First-principles data

Task: estimate the HSE06 result for Ca4Fe4P4C3N (I4mm).
Answer: calculated band gap 0.00 eV